DFT results

Cu in Fm-3m, S-S pair (S on Cu's site), 108-site supercell by DFT (r2SCAN) (remark: not checked against measurements; the two sharing one site, which wasn't tried, may be lower; the interaction reaches far, so further shells and periodic images may matter; only an order of magnitude, with no vibrational entropy) => log10 of the equilibrium pairing constant (the pairs' concentration over the product of the lone atoms', all per host atom, in dilute solution at 100 °C) 5.9, log10 of the equilibrium pairing constant (the pairs' concentration over the product of the lone atoms', all per host atom, in dilute solution at 400 °C) 3.6
Al in Fm-3m, W-N pair (W on Al's site and interstitial N), 108-site supercell by PBEsol on rescaled r2SCAN geometries (remark: not checked against measurements; takes r2SCAN's k-mesh correction, which is too large for this functional; the interaction reaches far, so further shells and periodic images may matter; may not be converged with the k-mesh; only an order of magnitude, with no vibrational entropy) => log10 of the equilibrium pairing constant (the pairs' concentration over the product of the lone atoms', all per host atom, in dilute solution at 100 °C) 3.1, log10 of the equilibrium pairing constant (the pairs' concentration over the product of the lone atoms', all per host atom, in dilute solution at 400 °C) 2.2
Mo in Im-3m, Ti_Mo-O_i pair, supercell size: 108 sites by PBEsol on rescaled r2SCAN geometries (remark: not checked against measurements; only an order of magnitude, with no vibrational entropy) => log10 of the equilibrium pairing constant (the pairs' concentration over the product of the lone atoms', all per host atom, in dilute solution at 100 °C) 11.4, log10 of the equilibrium pairing constant (the pairs' concentration over the product of the lone atoms', all per host atom, in dilute solution at 400 °C) 6.5